Simulation summary

[RPA@r2SCAN] BaSr3O4 (Pm-3m): enthalpy of mixing ΔH_mix from the Fm3̄m end members BaO and SrO = 42.80 meV/atom
[SevenNet-l3i5 (machine-learned potential)] BaSrO2 (P4/mmm) (remark: doubtful: the cell and its end members may not have kept one structure): enthalpy of mixing ΔH_mix from the Fm3̄m end members BaO and SrO = 57.77 meV/atom